Simulation summary

When a C atom (bonded to 2 H, C and Al, and to Hf of the surface) of intact adsorbed AlEt3 on a-HfO₂ (6.7 F/nm²) (adsorbate coverage of 0.84 per nm²) is calculated with HSE06 ΔSCF on r²SCAN+rVV10 geometries (remark: not checked against measurements; one small patch, and a learned potential made the glass; the surface is metastable, as it has a lower form), the C 1s binding energy minus that of C with bonds to 2 H, C and Al in triethylaluminium vapour is -0.14 eV. We ran HSE06 ΔSCF on r²SCAN+rVV10 geometries on a C atom (in CH3; bonded to 3 H, and to Ge of the surface) of reacted InMe3 (split into C2H6In (on Ge) and CH3 (on Ge)) on Ge(100)-(2×1), with one H on each dimer atom (coverage 0.78 per nm²) (remark: not checked against measurements; other products may be lower) and found that its C 1s XPS chemical shift vs. gas-phase In(CH3)3 (C bonded to 3 H and In) is -0.28 eV. We ran PBEsol ΔSCF on r²SCAN geometries on C on B's site next to C on N's site in BN in F-43m (charge 0, atom: C with 1 C at 1.50 Å and 3 B at 1.58 Å, part of the defect) (remark: such values missed their lab check) and found that its C 1s binding energy minus that of carbon substituting for nitrogen in charge state -1 is 2.04 eV. We ran r²SCAN ΔSCF on r²SCAN+rVV10 geometries on a C atom (in C10H25HfN2O; bonded to 3 H and N; C-N 1.44 Å) of the adsorbed product of the step O-Hf(NEtMe)3* + tBuOH → O-Hf(NEtMe)2(OtBu)* + HNEtMe (earlier: Hf(NEtMe)4 binds at O-H and loses NEtMe as HNEtMe) on SiO₂(101) (α-cristobalite, single SiOH: 4.9 nm⁻²) (adsorbate coverage of 0.61 per nm²) (remark: not checked against measurements; the product may have lower forms) and found that its core-level C 1s binding-energy shift relative to C bonded to 3 H and N in gaseous Hf(NEtMe)4, a mean over 4 such atoms is -0.17 eV, its C 1s ΔEi, initial-state part, relative to C bonded to 3 H and N in gaseous Hf(NEtMe)4, averaged over 4 such atoms is 0.21 eV and its final-state effect on the carbon 1s binding-energy shift relative to carbon bonded to 3 H and N in gas-phase Hf(NEtMe)4, averaged over 4 such sites is -0.38 eV. When a C atom (in C5H5Ru; bonded to H, 2 C and Ru; one of 5 alike) of the adsorbed product of the step RuCp2 → Ru(C5H5)* + C5H5* on 0.25 ML O(fcc)/Pt(111)-(2×2) (adsorbate coverage of 0.94 per nm²) is calculated with r²SCAN ΔSCF on r²SCAN+rVV10 geometries (remark: not checked against measurements; the program warned about the relaxation's electronic state; the product may have lower forms), the EB(C 1s) + Φ(adsorbate-free surface) − EB(C 1s, C bonded to H, 2 C and Ru in RuCp2 gas) is 0.31 eV, the initial-state part of the C 1s shift (relative to C bonded to H, 2 C and Ru in gaseous RuCp2, after adding the adsorbate-free surface's work function) is 2.38 eV and the final-state (screening) part of the C 1s shift (relative to C bonded to H, 2 C and Ru in gaseous RuCp2, after adding the adsorbate-free surface's work function) is -2.07 eV. We ran all-electron r²SCAN ΔSCF on r²SCAN+rVV10 geometries on a C atom (bonded to 4 F) of gaseous carbon tetrafluoride (CF4) (isolated, in vacuum) and found that its C 1s core-level shift with respect to C bound to 4 H atoms in gaseous CH₄ is 10.72 eV. We ran HSE06 ΔSCF on r²SCAN+rVV10 geometries on a C atom (in C2H6Ga; bonded to 3 H and Ga; one of 2 alike) of reacted GaMe3 (split into C2H6Ga (on As) and CH3 (on Ga)) on bare In0.5Ga0.5As(110) (coverage 0.69 per nm²) (remark: not checked against measurements; the alloy is an ordered stand-in; other products may be lower) and found that its chemical shift ΔEb of the C 1s core level relative to C with 3 H and one Ga as bonded neighbours in an isolated Ga(CH3)3 molecule is -0.89 eV. When a C atom (bonded to 3 H and C; 2.8 Å above the adsorbate-free surface's top heavy atom) of intact adsorbed ZnEt2 on bare W(110) slab (adsorbate coverage of 0.88 per nm²) is calculated with RPBE ΔSCF on r²SCAN+rVV10 geometries (remark: not checked against measurements; at best metastable, as a reacted form is lower), the C 1s CLS (reference: C bonded to 3 H and C in gas-phase Et2Zn, work function φ of the adsorbate-free surface added) is -1.24 eV. We ran PBEsol ΔSCF on r²SCAN+rVV10 geometries on a C atom (bonded to H and 2 C; one of 5 alike) of intact adsorbed aniline on clean (0001)-oriented α-Al₂O₃ surface (adsorbate coverage of 0.73 per nm²) (remark: not checked against measurements) and found that its C 1s BE shift vs. C bound to H and 2 C in aniline vapor, averaged over 5 such atoms is 0.77 eV. We ran r²SCAN ΔSCF on r²SCAN+rVV10 geometries on a C atom (in C9H24HfN3; bonded to 3 H and N; 2.5 Å above the adsorbate-free surface's top heavy atom) of the adsorbed product of the step O-H* + Hf(NEtMe)4 → O-Hf(NEtMe)3* + HNEtMe on hydroxylated w-ZnO(10-10), 3.0 OH_t + 3.0 OH_b + 3.0 H₂O per nm² (adsorbate coverage of 0.75 per nm²) (remark: not checked against measurements; the product may have lower forms) and found that its core-level C 1s binding-energy shift relative to C bonded to 3 H and N in gaseous Hf(NEtMe)4, a mean over 4 such atoms is -0.61 eV, its C 1s ΔEi, initial-state part, relative to C bonded to 3 H and N in gaseous Hf(NEtMe)4, averaged over 4 such atoms is 0.17 eV and its final-state effect on the carbon 1s binding-energy shift relative to carbon bonded to 3 H and N in gas-phase Hf(NEtMe)4, averaged over 4 such sites is -0.78 eV. We ran r²SCAN ΔSCF on r²SCAN+rVV10 geometries on a C atom (in C5H7O2; bonded to 3 H and C; one of 2 alike) of reacted acetylacetone (enol) (split into C5H7O2 (on Y) and H (on O)) on fluorinated bixbyite Y2O3(111), with 3.1 bridging F per nm² (coverage 0.52 per nm²) (remark: not checked against measurements; other products may be lower) and found that its C 1s BE shift relative to the free Hacac molecule (C bonded to 3 H and C), 2-atom average is -1.01 eV, its initial-state part of the C 1s shift (relative to C bonded to 3 H and C in gaseous Hacac, a mean over 2 such atoms) is -0.08 eV and its final-state (screening) part of the C 1s shift (relative to C bonded to 3 H and C in gaseous Hacac, a mean over 2 such atoms) is -0.93 eV. When a C atom (bonded to H, N and C) of intact adsorbed pyrrole on OH-terminated m-ZrO₂(-111) (4.5 bridging OH nm⁻²) (adsorbate coverage of 0.75 per nm²) is calculated with PBEsol ΔSCF on r²SCAN+rVV10 geometries (remark: not checked against measurements), the core-level C 1s binding-energy shift (relative to C bonded to H, N and C in gaseous pyrrole) is -0.82 eV.